low-density amorphous InGaZnO4 (4.75 g/cm³), O atom (bonded to 1 In and 2 Ga; 3.92 Å from the defect) at interstitial H (charge -1; as a hydroxyl; nearest metals In at 2.7 Å, In at 2.8 Å, In at 2.8 Å, Ga at 2.8 Å and Ga at 2.9 Å) by HSE06 on r2SCAN geometries (remark: such values missed their lab check; a learned potential made the glass; it may ionize in a larger cell; metals trap two of the electrons, and in HSE06 such forms are almost never as stable as charge +1; includes a lasting rearrangement of the glass) → C_Q (e²qQ/h) of ¹⁷O 5.30 MHz
Σ55 (756)[11-2] symmetric tilt grain boundary in fcc Cu by r²SCAN → largest cavity radius, center to nearest nucleus 2.10 Å
6-atom Cu cluster on Ru(0001), with a full layer of H in fcc hollows, unreacted with the surface by RPBE (remark: the same calculation in r2SCAN+rVV10 missed its lab check) → energy of the heaped or upright form less the flat-lying form -0.18 eV
NiCp2 adsorbed on a free monolayer of MoS2, molecularly adsorbed at 0.72 per nm² by rev-vdW-DF2//r2SCAN+rVV10 (remark: not checked against measurements) → adsorption energy, negative when adsorption is favourable -0.55 eV
elementary step MoH2* + * → MoH* + H* on tetragonal MoSi2(112) with Si termination by optB88-vdW//rev-vdW-DF2 (remark: the same calculation in rev-vdW-DF2 missed its lab check; the barrier may be too low, as DFT didn't follow the whole path) → barrier height from the adsorbed reactant to the transition state 0.63 eV
formation of CH2* and CH* from CH2CH* on the Mo/N-terminated (001) facet of β-phase Mo2N by rev-vdW-DF2 (remark: this method missed its lab check) → barrier height from the adsorbed reactant to the transition state 0.76 eV
Be and Hf co-doped wurtzite GaN (25% and 25% of cation sites, respectively), fully relaxed Ga24Be12Hf12N48 supercell, one special quasi-random structure by r²SCAN (remark: the same calculation in r2SCAN+rVV10 missed its lab check) → ε∞,⊥ 5.82, ion-clamped dielectric constant parallel to c 6.02
gas-phase reaction Ru(EtCp)2 + H2 → Ru(EtCp)H + EtCpH by r2SCAN-D4//PBE0-D3(BJ) (remark: not checked against measurements) → ΔH_298K for the reaction 353.2 kJ/mol
α-cristobalite SiO2(101) with 2.4 OSiMe3 and 2.4 OH per nm², O atom (in C2H4O2; bonded to C, and to Si of the surface; accepting an H bond from O) of reacted acetic acid (turned into C3H7O2 (with CH3 from the slab, on Si)), coverage 0.61 per nm² by r2SCAN+rVV10 (remark: one of several forms of this termination; other products may be lower) → internuclear distance of the oxygen-carbon bond 1.44 Å, O–Si(surf) bond length 1.65 Å, H···A distance as acceptor A in O–H···A 1.85 Å, height above the topmost non-hydrogen atom of the adsorbate-free surface -1.7 Å
clean, 2×1-reconstructed (001) face of silicon, gain peak (mostly the Si-H stretch of SiH bonded to three Si) in the infrared difference spectrum (after less before, reacting groups only, field normal to the surface, 20 cm-1 line width) of the step Si2H6(g) → Si2H5* + H* (at the two atoms of one dimer (bare Si and bare Si)), supercell cross-section 2.4 nm² by r2SCAN+rVV10 (remark: the product may have lower forms) → band position (harmonic approximation) 2152 cm^-1
gaseous BBr3(NH2Me) by PBE0-D3(BJ) → electric dipole moment 6.12 D, HOMO eigenvalue -7.38 eV, calculated ΔE_HOMO-LUMO 6.52 eV, E_ZPVE 199.0 kJ/mol, standard molar entropy at 298 K 399 J/(mol K), strongest infrared absorption peak, harmonic wavenumber 690 cm^-1
loss of a C atom from CH2C* to the Al-terminated Al3Ta(110) surface, leaving CH2* + C* by harmonic transition-state theory on optB88-vdW//rev-vdW-DF2 (remark: the same calculation in rev-vdW-DF2 missed its lab check on barriers) → log10 kf(200 °C) in s⁻¹ -5.4, log10 kf(300 °C) in s⁻¹ -2.1, log10 kf(400 °C) in s⁻¹ 0.1, log10(k_rev/s⁻¹) at 300 °C, per site at unit coverages 4.5